First-principles data

Formula  System  Theory  Calculated band gap [eV]  lab value
pyrope (Mg3Al2Si3O12)  using the r²SCAN-relaxed structure  HISS  8.28  band gap = 8.7 eV (pyrope, 300 K, normal-incidence specular reflectance)